Simulation summary

Hg2TeS in P-4m2 | LDA (remark: doubtful: it includes the strain energy of another functional's geometry) | energy of mixing from HgTe and HgS in the F-43m structure 31.10 meV/atom